{"formula": "Mg₃ICl₅", "sg": "P31m", "case": "nanosheet, 1 layer", "xc": "r2SCAN+D3(BJ)", "cleavage energy [J/m2]": 0.16}
{"formula": "ordered Cd₀.₅Zn₀.₅Se", "sg": "R3m", "case": "(112̄0) slab, 4.1 Å film", "xc": "LDA", "E_vac − E_VBM [eV]": 5.92}
{"formula": "distrontium cuprate (Sr₂CuO₃)", "sg": "Immm", "case": "(001) slab, 18.8 Å film", "xc": "PET-MAD-S 1.6 (machine-learned potential)", "surface energy [J/m2]": 0.64}
{"formula": "tungsten (W)", "case": "neutral V(W) defect, 32-atom cell, from the pure elements", "xc": "PBEsol", "formation energy E_f [eV]": 3.55, "experiment": "W (bcc, Im-3m): vacancy formation energy = 3.6 eV (quenching)"}
{"formula": "GaAl", "sg": "R-3m", "case": "(10-10) surface, 10.0 Å film", "xc": "r2SCAN", "remark": "doubtful: it includes the strain energy of another functional's geometry", "surface energy [J/m2]": 0.63}
{"formula": "VTaC₂", "sg": "P4/mmm", "xc": "PBE", "density of electronic states g(E) within roughly 0.2 eV on either side of the Fermi level [states/eV per atom]": 0.511, "⟨vF⟩ [10⁵ m/s]": 5.116, "isotropic shear modulus μ (Hill approximation) [GPa]": 214.6, "VRH Young's modulus [GPa]": 522.7, "elastic constant C11 [GPa]": 588.8, "elastic constant C12 [GPa]": 224.3}
{"formula": "HfTiO4", "sg": "Pmn21", "xc": "SevenNet-0 (machine-learned potential)", "average volume per atom [A^3/atom]": 19.1}
{"formula": "Li2AgGe", "sg": "R-3m", "case": "(10-11) surface, 7.7 Å film", "xc": "PBE", "work function φ [eV]": 3.48}
{"formula": "MgCd₂SeTe₂", "sg": "P3m1", "case": "(112̄0) slab, 4.5 Å film", "xc": "HSE06@PBE", "calculated band gap [eV]": 3.03}
{"formula": "La2O2Se", "sg": "P-3m1", "case": "(11-20) surface, 8.1 Å film", "xc": "PBEsol", "E_vac − E_CBM [eV]": 1.99}
{"formula": "Sc₅InN₆", "sg": "Cmmm", "case": "O(N) defect (site 1 of 4), 1 in 12", "xc": "PBE", "lattice parameter a [angstrom]": 4.544, "lattice constant b [angstrom]": 13.60, "c-axis length [angstrom]": 4.570, "mean dopant-site bond length (CN = 6) [angstrom]": 2.326, "volume change per atom [%]": -0.288}
{"formula": "In3GaP4", "sg": "Cm", "xc": "r2SCAN", "average volume per atom [A^3/atom]": 24.3}
{"formula": "HfZrS4", "sg": "P-3m1", "xc": "PBE+D3(BJ)", "calculated max. energy gap near EF [eV]": 0.714, "calculated HOMO-LUMO energy gap ΔEHL [eV]": 0.714}
{"formula": "ordered GaTe₀.₅Se₀.₅", "sg": "P3̄m1", "case": "nanosheet, 3 layers", "xc": "PBE+D3(BJ)", "average nearest-neighbor distance [angstrom]": 2.513, "z_max − z_min of the atomic positions [angstrom]": 21.16, "avg. interlayer spacing [angstrom]": 8.129}
{"formula": "SnPtSe₄", "sg": "P3̄m1", "xc": "rev-vdW-DF2", "lattice parameter a [angstrom]": 3.827, "c-axis length [angstrom]": 11.02}
{"formula": "TiWCP", "sg": "P6̄m2", "case": "neutral V(C) defect, 32-atom cell, from the pure elements", "xc": "PET-OMAD-S (machine-learned potential)", "formation energy E_f [eV]": 1.22}
{"formula": "NiPt", "sg": "R3̄m", "case": "(101̄0) slab, 4.7 Å film", "xc": "PBE", "work function φ [eV]": 5.16}
{"formula": "cobalt (Co)", "case": "film with its surfaces parallel to the (111) planes, about 10 Å thick", "xc": "revPBE", "work function φ [eV]": 4.96}
{"formula": "InPdAu₃Sn₃", "sg": "Pm", "case": "Sb(Sn) defect (next to 3 Au, 2 Pd and 2 Sn), 16.7% Sb", "xc": "r2SCAN", "density of electronic states g(E) within roughly 0.4 eV on either side of the Fermi level [states/eV per atom]": 0.355}
{"formula": "indium arsenide (InAs)", "sg": "R3̄m", "case": "under +0.8% of biaxial strain in the (111) plane", "xc": "PBEsol", "density of electronic states g(E) within roughly 0.4 eV on either side of the Fermi level [states/eV per atom]": 0.523}
{"formula": "ordered W₀.₇₅Mo₀.₂₅S₁.₂₅Se₀.₇₅", "sg": "Pm", "xc": "GW (G0W0 from PBE)", "calculated band gap [eV]": 1.33}
{"formula": "AgGaBr4", "sg": "C2/m", "xc": "HSE06@PBE", "calculated smallest direct gap [eV]": 2.407}
{"formula": "In2Ga2AlSb5", "sg": "R3m", "case": "(11-20) surface, 4.5 Å film", "xc": "BLYP", "E_vac − E_VBM [eV]": 4.46}
{"formula": "Si₂CGe", "sg": "P3m1", "case": "(112̄0) slab, 3.5 Å film", "xc": "rev-vdW-DF2", "E_vac − E_CBM [eV]": 4.58}